| Crystal | Space group | Method | Result |
|---|---|---|---|
| InTeI | P63mc | r2SCAN+rVV10, averaged at 300 K | average effective mass of holes 1.67 m_e |
| NaPb2SbS4 | Fmm2, #42 | r2SCAN, averaged at 300 K | average effective mass of holes 0.25 m_e |
| ZnAlAsSe | R3m, #160 | a calculation of effective masses (r2SCAN on HSE06's structure, without spin-orbit coupling) | average effective mass of holes 0.53 m_e; conduction-band density of states effective mass 0.14 m_e; minimum directional electron effective mass 0.14 m_e; m*_e along the heaviest axis 0.16 m_e; splitting between the lowest and next conduction bands at the conduction band minimum 1.01 eV; density of states effective mass of holes m_dh 1.31 m_e |
| InGa3O6 | R3 | a calculation of effective masses (r2SCAN on HSE06's structure, without spin-orbit coupling) | average effective mass of holes 2.42 m_e; conduction-band density of states effective mass 0.23 m_e; minimum directional electron effective mass 0.24 m_e; m*_e along the heaviest axis 0.24 m_e; splitting between the lowest and next conduction bands at the conduction band minimum 3.67 eV; density of states effective mass of holes m_dh 9.88 m_e |